| formula | space group | case | functional | result |
|---|---|---|---|---|
| C6N4 (tetracyanoethylene) | P21/c, no. 14 | - | r2SCAN+D3(BJ) | longest center-to-vertex distance in the C coordination polyhedron 1.418 Å |
| Ge5Si2C | Cmm2, no. 35 | at 8 GPa | r2SCAN meta-GGA | longest center-to-vertex distance in the C coordination polyhedron 2.069 Å; dilatation ΔV/V -7.003 % |
| Si3CSn2 | Imm2 | +1.5% biaxial strain in the (100) plane | r2SCAN meta-GGA | longest center-to-vertex distance in the C coordination polyhedron 2.327 Å; relative change in the (100) interplanar spacing -1.234 % |
| Ti6Al3C2N | Cm | +1.2% biaxial strain in the (010) plane | r2SCAN meta-GGA | longest center-to-vertex distance in the C coordination polyhedron 2.122 Å; relative change in the (010) interplanar spacing -0.517 % |
| Sn2Ge4SiC | Fmm2 | +0.8% uniaxial strain along [001] | r2SCAN meta-GGA | longest center-to-vertex distance in the C coordination polyhedron 2.234 Å; mean lateral strain ε_lat -0.221 % |
| Si2Ge3C | Imm2, no. 44 | - | r2SCAN meta-GGA | longest center-to-vertex distance in the C coordination polyhedron 2.135 Å |
| Ge8SiC | Imm2, no. 44 | -2.4% biaxial strain in the (001) plane | r2SCAN meta-GGA | longest center-to-vertex distance in the C coordination polyhedron 2.154 Å; relative change in the (001) interplanar spacing 1.675 % |